Computed values

HfMoS$_3$Te (P3m1, No. 156) | rev-vdW-DF2 | formation energy -0.90 eV per atom
Al$_3$CoCu$_8$Ti$_4$ (P4/mmm, No. 123), +1.6% biaxial strain parallel to (001), zero out-of-plane strain | r2SCAN | magnetic moment 0.33 μB per atom
Co6PdRu (Pmm2) | LDA (remark: doubtful: it includes the strain energy of another functional's geometry) | formation energy 0.16 eV per atom
AmCl$_2$ (P2$_1$/c, No. 14) | r2SCAN (remark: doubtful) | lowest optical phonon at the zone centre (negative if imaginary) 45.43 cm⁻¹
Pb3Mg2Se5 (R-3m) | HSE06 | volume 25.6 Å³ per atom
Mg3La4Sn (R-3m) | MACE-MPA-0 (machine-learned potential) | lowest optical phonon at the zone centre (negative if imaginary) 54.02 cm⁻¹
C$_2$Nb$_4$Pb (R-3m, No. 166), constrained to the Nb$_4$GaC$_2$ lattice | HSE06 | calculated band gap 0.00 eV
Mg2Zn2S3Te (R3m) | PET-OMat-S (machine-learned potential) | elastic constant C44 17.21 GPa | Poisson's ratio (Hill average) 0.319 | longitudinal speed of sound in a polycrystal 4.781 km/s | transverse speed of sound in a polycrystal 2.463 km/s | elastic Debye temperature 284.8 K
AgGaO$_8$Se$_2$ (C2/m, No. 12), +3.6% uniaxial deformation along [001] | HSE06 | calculated smallest direct gap 3.479 eV | energy relative to the unstrained cell 0.708 meV/atom | uniaxial stress, positive in tension 0.728 GPa
wurtzite GaAs (P63mc) | r2SCAN | hole mass (harmonic mean over directions) 0.140 m_e; vs experiment: GaAs (zincblende, F-43m): hole mass 0.45 m_e
Bi$_2$Sb$_2$Sc$_2$Te$_9$ (Cm, No. 8), at 4 GPa | rev-vdW-DF2 (remark: doubtful: the gap is so narrow that the bands may be inverted) | electron effective mass 0.75 electron masses
SrCu2S2 (P-3m1) | r2SCAN | calculated band gap 1.35 eV
In2PAs (Pm), +1.5% biaxial strain in the (100) plane | PET-OMAD-S (machine-learned potential) | energy relative to the unstrained cell 4.005 meV/atom | mean in-plane stress, positive in tension 1.566 GPa
L12 Ni$_3$Pt (Pm-3m, No. 221), ferromagnetic order | HSEsol | density of states within about 0.4 eV of the Fermi level 0.583 states/eV per atom | spin polarisation near the Fermi level -65.15 % | largest spin moment on one atom 1.032 μB
AgCa$_4$N$_2$Ti (Amm2, No. 38) | r2SCAN | magnetic moment 0.39 μB per atom
C$_2$H$_7$N$_3$S$_2$ (P-1, No. 2) | r²SCAN+D3(BJ) | calculated smallest direct gap 1.675 eV